Calculated properties

Calculations on orthorhombic OTi3 in Pmma with DFT (r2SCAN) yield a shear modulus G of 100 GPa and an elastic modulus (E) of 246 GPa. With DFT (r2SCAN), we obtain for hexagonal Co3GaGe2 in P6/mmm a shear modulus G of 90 GPa and an elastic modulus (E) of 224 GPa. With DFT (r2SCAN), we obtain for hexagonal BNi4Y in P6/mmm a shear modulus G of 84 GPa and an elastic modulus (E) of 216 GPa. With r2SCAN+rVV10, we obtain for monoclinic scandium sesquisulfide in P21/m a shear modulus G of 29 GPa and an elastic modulus (E) of 73 GPa.